Simulation summary

monoclinic InGaZnO4 (space group P2/m), (Si_Ga–O_i) defect complex, Ga and Zn ordered in rows, charge 0, spin 1/2, about C1 symmetry, nucleus: In with 6 O at 2.14 to 2.26 Å, 3.59 Å from the atom with the most spin by DD-PBE0 on HSE06 geometries (remark: this charge is never the stable one; the isotropic part lacks core polarization) -> isotropic ¹¹⁵In hyperfine coupling a 2.18 MHz, axial ¹¹⁵In hyperfine coupling b (A∥ = a + 2b) 0.37 MHz
cubic In2O3, point defect Zn_In, charge +1, spin 1, on the In site with 6 O at a mean 2.19 Å, about C2 symmetry, nucleus: In with 6 O at 2.14 to 2.21 Å, 2.16 Å from the atom with the most spin, mean of 2 alike by HSE06 (remark: a lower, rearranged state exists; the isotropic part lacks core polarization) -> isotropic ¹¹⁵In hyperfine coupling a -67.4 MHz, axial ¹¹⁵In hyperfine coupling b (A∥ = a + 2b) -1.76 MHz